Computed values

Compound & Case & Method & Remark & Average static permittivity ⟨ε$_s$⟩ & Static ε$_r$ (E ∥ a) & Static permittivity in the b direction & Static relative permittivity along the c axis \\
\hline
BaTiO$_3$ perovskite (2 Y_Ba + 1 Ba vacancy per 8 f.u.) & lowest arrangement found, stress-free, space group P4mm, pseudocubic axes a ≤ b ≤ c, single domain at 0 K and fixed strain & PBEsol & the same calculation in r2SCAN+rVV10 missed its lab check; functionals give different forms of the perovskite cell; the cell is polar, so this may be a frozen ferroelectric's response & 40.7 & 52.6 & 52.6 & 16.8 \\